According to DFT-r2SCAN, an O atom (of a hydroxyl; neighbours Zn at 2.01 Å (which has 4 O), Zn at 2.02 Å (5 O), In at 2.17 Å (6 O); H at 1.002 Å; 1.0 Å from the defect) at an O vacancy holding two H (charge +2; as one H on metal and a hydroxyl; the missing O was bonded to 1 In, 1 Ga and 1 Zn; nearest metals Ga at 1.8 Å, In at 2.4 Å, Zn at 2.5 Å, Zn at 3.0 Å and Ga at 3.6 Å) in amorphous InGaZnO4 (remark: such values missed their lab check; a learned potential made the glass) has a quadrupole coupling C_Q of ¹⁷O of -4.45 MHz and a field-gradient asymmetry η of 0.30.